DFT results

Ga-Zn-O in the amorphous phase (Ga:Zn at. ratio 2:1), Zn atom (neighbours O at 1.93, 1.97 and 2.05 Å; H at 1.63 Å; nearest metal Ga at 2.71 Å; 1.63 Å from the defect) at interstitial H (charge -1; as H on metal; nearest metals Zn at 1.6 Å, Ga at 1.9 Å, Ga at 2.9 Å, Ga at 2.9 Å and Ga at 3.0 Å)
functional: r2SCAN ΔSCF
remark: not checked against measurements; a learned potential made the glass; usually not the lowest form at this charge; without the cell's charged background, about 0.2 eV higher per unit of positive charge
XPS chemical shift ΔE_b of the Zn 2p level relative to its mean in the defect-free film: -0.33 eV

amorphous In-Ga-Zn oxide (In:Ga:Zn = 2:3:1), Zn atom (neighbours O at 1.94, 1.99, 2.02 and 2.08 Å; nearest metal Ga at 3.08 Å; 3.8 Å from the defect) at an O vacancy (charge +2; the missing O was bonded to 1 In, 2 Ga and 1 Zn; nearest metals In at 2.0 Å, Ga at 2.0 Å, Zn at 2.2 Å, Ga at 2.4 Å and Ga at 3.4 Å)
functional: LAK ΔSCF on r2SCAN geometries
remark: not checked against measurements; a learned potential made the glass; includes a lasting rearrangement of the glass; without the cell's charged background, about 0.2 eV higher per unit of positive charge
XPS chemical shift ΔE_b of the Zn 2p level relative to its mean in the defect-free film: 0.16 eV

In-Zn-O in the amorphous phase (In:Zn at. ratio 1:1), Zn atom (neighbours O at 1.82, 1.86 and 2.00 Å; nearest metal Zn at 2.81 Å; 2.62 Å from the defect) at an O vacancy (charge +2; the missing O was bonded to 1 In and 3 Zn; nearest metals In at 1.9 Å, Zn at 2.2 Å, Zn at 2.6 Å, Zn at 3.0 Å and Zn at 3.3 Å)
functional: HSE06 ΔSCF on r2SCAN geometries
remark: not checked against measurements; a learned potential made the glass; includes a lasting rearrangement of the glass; without the cell's charged background, about 0.2 eV higher per unit of positive charge
XPS chemical shift ΔE_b of the Zn 2p level relative to its mean in the defect-free film: 0.62 eV

SiO2 on InGaZnO4 (both amorphous, model 2), Zn atom (bonded to 3 O at 1.94 to 2.01 Å and 1 N at 2.01 Å; bonded to the added N; 2.3 Å into the amorphous InGaZnO4 from the interface) at N on O's site with added H (charge +6; 0.2 Å into the amorphous InGaZnO4 from the interface) in a stack
functional: PBEsol ΔSCF on HSE06 geometries
remark: atoms' shifts narrowly missed their lab check; one small model of the interface; includes a wider rearrangement of the stack; an unsure alignment; a final state kept from drawing electrons into an empty level
XPS binding-energy shift of Zn 2p from the same atom's defect-free value: 1.22 eV
Zn 2p core-level shift in the initial-state approximation, with respect to the same atom in the absence of the defect: 1.42 eV
ΔE_B^final(Zn 2p), screening term only, vs. the same atom without the defect: -0.20 eV

amorphous indium gallium zinc oxide with an atomic ratio of In:Ga:Zn = 2:1:3, Zn atom (with a share of the trapped electrons; neighbours O at 1.92, 2.03 and 2.11 Å; nearest metal In at 2.49 Å; 4.28 Å from the defect) at interstitial H (charge -1; as a hydroxyl; nearest metals In at 2.3 Å, In at 2.5 Å, Zn at 2.5 Å, Zn at 2.6 Å and Zn at 2.7 Å)
functional: r2SCAN ΔSCF
remark: not checked against measurements; a learned potential made the glass; metals trap two of the electrons, and in HSE06 such forms are almost never as stable as charge +1; without the cell's charged background, about 0.2 eV higher per unit of positive charge
XPS chemical shift ΔE_b of the Zn 2p level relative to its mean in the defect-free film: -0.02 eV

Ga-Zn-O in the amorphous phase (Ga:Zn at. ratio 1:5), Zn atom (with a share of the trapped electrons; neighbours O at 2.02, 2.03 and 2.11 Å; nearest metal Zn at 2.51 Å; 1.54 Å from the defect) at an O vacancy (charge 0; the missing O was bonded to 1 Ga and 3 Zn; nearest metals Zn at 1.5 Å, Zn at 1.6 Å, Zn at 1.6 Å, Ga at 2.6 Å and Zn at 3.2 Å)
functional: HSE06 ΔSCF on r2SCAN geometries
remark: not checked against measurements; a learned potential made the glass
XPS chemical shift ΔE_b of the Zn 2p level relative to its mean in the defect-free film: -0.04 eV

In-Zn-O in the amorphous phase (In:Zn at. ratio 2:1), Zn atom (neighbours O at 1.90, 2.03 and 2.06 Å; H at 1.70 Å; nearest metal Zn at 2.83 Å; 1.7 Å from the defect) at two interstitial H from a split H2 (charge 0; as one H on metal and a hydroxyl; the metals nearest to either H are Zn at 1.7 Å, In at 2.1 Å, In at 2.6 Å, In at 2.8 Å and In at 2.9 Å)
functional: LAK ΔSCF on r2SCAN geometries
remark: not checked against measurements; a learned potential made the glass
XPS chemical shift ΔE_b of the Zn 2p level relative to its mean in the defect-free film: 0.09 eV

In-Zn-O in the amorphous phase (In:Zn at. ratio 1:3), Zn atom (neighbours O at 1.87, 1.87 and 1.90 Å; nearest metal Zn at 2.74 Å; 3.6 Å from the defect) at interstitial H (charge +1; as a hydroxyl; nearest metals Zn at 2.4 Å, Zn at 2.5 Å, In at 2.6 Å, In at 2.9 Å and Zn at 2.9 Å)
functional: LAK ΔSCF on r2SCAN geometries
remark: not checked against measurements; a learned potential made the glass; includes a lasting rearrangement of the glass; without the cell's charged background, about 0.2 eV higher per unit of positive charge
XPS chemical shift ΔE_b of the Zn 2p level relative to its mean in the defect-free film: 0.47 eV